First-principles data

[r²SCAN] Cd grain-boundary diffusion in fcc Cu along the Σ5 (310)[001] symmetric tilt boundary (remark: this method missed its lab check; may depend on the cell's width): vacancy-mediated migration barrier of substitutional Cd on Cu sites along [001], as an Cd–vacancy pair = 1.40 eV, migration activation energy E_m of interstitial(cy) Cd parallel to [001] = 1.44 eV